DFT results

formula	space group	method	bulk modulus B [GPa]
Mg4Zn2S3Te3	Cm	DFT (PBEsol)	48
YSc₂Al₃N₆	P2/m	PET-MAD-S 1.6 (machine-learned potential)	177
Mg₆SbPAs₂	Fmm2	PET-OMat-S (machine-learned potential)	43
InGaSeTe	R3m	SevenNet-0+D3(BJ) (machine-learned potential)	21
SiGe₂S₆	C2	PET-OMAD-S+D3(BJ) (machine-learned potential)	36
SnSi₃CGe₃	Cm	DFT (PBEsol)	92
Zn₇CdS₂Se₂Te₄	Pm	Stillinger-Weber (force field)	78
Si₆Sn₃GeC₂	P3	PET-MAD-S 1.6 (machine-learned potential)	93
Te₃SeO₁₂	P1̄	MACE-MPA-0+D3(BJ) (machine-learned potential)	120
Cu3TaSeS3	R3m	DFT (PBEsol)	44
CdZnW₂O₈	P2	PET-OMat-S+D3(BJ) (machine-learned potential)	134
Ti₄CoIr₃Sb₄	P4̄3m	PET-OMat-S (machine-learned potential)	152
In3Ga3AsPSb4	Cm	MACE-MPA-0+D3(BJ) (machine-learned potential)	52
Sn₅CGe₄	Imm2	PET-OMat-S (machine-learned potential)	52
V₅CrSi₂	P4̄m2	SevenNet-0 (machine-learned potential)	199
CdZnSnGeO₆	R3	DFT (PBE)	36